compound  symmetry  functional  remark  E_form [eV/atom]
cadmium tin selenide (CdSnSe2)  P-6m2  revTPSS  doubtful: it includes the strain energy of another functional's geometry  -0.3
AlGaBP3  Cm  DFT (LDA)  -  -0.1